First-principles data

## Hf2TeS3Cl4 [Cm]
LDA results
remark: doubtful: it includes the strain energy of another functional's geometry
E_mix (ref. HfS₂Cl₂ and HfTe₂Cl₂, both C2/m): -4.604 meV/atom